* Ag3Ba4LiP4 (space group Imm2): SCAN0 (remark: doubtful: it includes the strain energy of another functional's geometry) energy of mixing from BaAgP and BaLiP in the P63/mmc structure -0.998 meV/atom
* LaY3Pd4O10 (space group Pm): PBEsol volume 12.6 Å³ per atom
* CoMn4PdV6 (space group I4/mmm): PBEsol density 8.020 g/cm³, mean distance to the nearest neighbour 2.462 Å, lattice constant a 3.963 Å, lattice constant c 18.21 Å, mean distance from Co to its 8 nearest neighbours 2.617 Å, mean distance from Pd to its 8 nearest neighbours 2.617 Å
* RbLiCdS2 (space group I-4m2): rSCAN (remark: doubtful: it includes the strain energy of another functional's geometry) energy of formation -1.23 eV per atom
* LaSc2O4I (space group P4/mmm): PBEsol lowest optical phonon at the zone centre (negative if imaginary) -45.12 cm⁻¹
* Mn4FeNi3 (space group Fmm2): r2SCAN (remark: doubtful: the cell isn't fully relaxed) energy of formation 0.00 eV per atom
* BeCd2S5Zn2 (space group Imm2): r2SCAN energy of formation -0.92 eV per atom
* CdO2Zn (space group P4/mmm): PBEsol+U volume 11.3 Å³ per atom
* HgCd3Te4 (space group I-42m): MS1 energy of formation -0.40 eV per atom
* GeSi3VW (space group Amm2): PET-MAD-S 1.6 (machine-learned potential) energy of formation -0.25 eV per atom
* BiPtS (space group P213): SCAN volume 21.0 Å³ per atom
* Ga5PAs2Sb2 (space group Imm2): HSE06 energy of formation -0.35 eV per atom
* Au2GaLaZn (space group I-4m2), same cell size and shape as SrAu2ZnGa: HSE06 density of states within about 0.2 eV of the Fermi level 0.558 states/eV per atom
* AlGa2Ge2IrSc3 (space group Amm2): r2SCAN+SOC energy of formation -0.90 eV per atom
* Al4CoIr2 (space group R-3m): PBEsol bulk modulus 183 GPa
* As2Ga3InN2 (space group P3m1): HSE06 lowest optical phonon at the zone centre (negative if imaginary) 35.09 cm⁻¹